Simulation summary

## In5BN3P3 [P3m1]
r²SCAN results
lattice constant a: 3.680 Å
lattice constant c: 18.55 Å

## cadmium diiodide (CdI2), S(I) defect in a sheet, 1-in-24 replacement
LDA results
ionization potential: 6.34 eV

## orthorhombic HfZrIr2W2 [Imm2, No. 44]
LDA results
volume: 16.8 Å³/atom

## tetragonal WMo14Al [P4/mmm, No. 123], V(Mo) (q = 0) defect (site 1 of 5), 32 atoms per supercell
r²SCAN results
density of states within about 0.4 eV of the Fermi level: 0.686 states/eV per atom

## monoclinic Ca4LaB3O10 [Cm, No. 8], S(O) defect (site 2 of 6), 3.33% S-doped
r²SCAN results
computed widest gap near the Fermi level: 4.674 eV
computed gap between filled and empty levels: 4.674 eV

## VPd3 [Pm-3m], (111) surface, 11.1 Å film
HSE06 results
density of states within about 0.2 eV of the Fermi level: 0.380 states/eV per atom
spin polarisation near the Fermi level: 5.76 %
largest spin moment on one atom: 2.186 μB

## LiInW2O8 [C2/c], Zn substituting for Li, 1 in 4
r²SCAN results
lattice constant a: 9.573 Å
lattice constant b: 11.61 Å
lattice constant c: 4.967 Å
mean distance from the doped site to its 4 nearest neighbours: 2.049 Å
change in volume per atom: -0.280 %

## hexagonal MgLa3Bi5 [P6_3/mcm, No. 193], Cd(Bi) defect (8-fold site), 1-in-20 replacement
r2SCAN+rVV10 results
density of states within about 0.4 eV of the Fermi level: 0.514 states/eV per atom

## Na2MgSnSe4 [I-4]
HSE06 results
electron effective mass: 0.28 m_e

## tetragonal Nb6VPd [I4/mmm, No. 139], W(V) defect, 1-in-4 replacement
r2SCAN+SOC results
density of states within about 0.4 eV of the Fermi level: 0.950 states/eV per atom

## Ga3Bi [P63/mmc]
r2SCAN-L results
remark: doubtful
density of states within about 0.2 eV of the Fermi level: 0.406 states/eV per atom

## HgCdSTe [R3m], N substituting for S, 1 in 7
GGA-PBEsol results
substitution energy: 3.17 eV

## triclinic GeSi13 [P1, No. 1], Ge(Si) (q = 0) defect (site 4 of 7), 42-atom supercell, Ge-rich conditions
MACE-MPA-0 (machine-learned potential) results
formation energy: 0.05 eV

## (100) tetragonal MgSc2Pt2 surface [P4/mbm, No. 127], 14.9 Å thick layer
PET-OMAD-S (machine-learned potential) results
surface energy: 1.52 J/m2

## triclinic Na2ZrGe2SO6 [P1, No. 1], near configuration
GGA-PBEsol results
remark: doubtful: the reference from which the result counts may be unsound
interaction energy of the pair (negative for attraction): 0.197 eV

## rhombohedral Ni3Au3Te8 [R-3m, No. 166], Bi(Au) defect (6-fold site), 1-in-6 replacement
optB86b-vdW results
density of states within about 0.4 eV of the Fermi level: 0.632 states/eV per atom

## trigonal MgLaZn [P31m, No. 157], Ni(Zn) defect (next to 6 La and 3 Mg), 1-in-9 replacement
SevenNet-0 (machine-learned potential) results
substitution energy: 0.00 eV

## tetragonal RbCl2F [P4/mmm, No. 123]
PET-MAD-S 1.6 (machine-learned potential) results
volume: 26.9 Å³/atom

## (100) tetragonal YZrGe surface [P4/nmm, No. 129], 12.4 Å thick layer
GGA-PBEsol results
density of states within about 0.2 eV of the Fermi level: 1.066 states/eV per atom

## B11 TiAu, Ag(Au) defect, 25% Ag-doped
optB88-vdW results
density of states within about 0.4 eV of the Fermi level: 0.615 states/eV per atom

## rhombohedral Ti3Nb3Pt2 [R32, No. 155]
r²SCAN results
density: 10.21 g/cm³
mean distance to the nearest neighbour: 2.617 Å
lattice constant a: 7.197 Å
lattice constant c: 8.838 Å
mean distance from Ti to its 14 nearest neighbours: 2.955 Å

## hexagonal PdAu3Cu2In3 [P-62m, No. 189]
r²SCAN results
lattice constant a: 7.682 Å
lattice constant c: 3.028 Å

## (100) monoclinic Sc4TiO4Se4 surface [C2/m, No. 12], 6.6 Å thick layer
vdW-DF-C09 results
remark: doubtful: it includes the strain energy of another functional's geometry
surface energy: 1.11 J/m2

## rhombohedral Zn2InAl3O8 [R-3m, No. 166], V(O) (q = 0) defect (next to 3 Al and 1 Zn), 28-atom supercell, elemental reference states
LDA results
remark: doubtful: it includes the strain energy of another functional's geometry
formation energy: 7.03 eV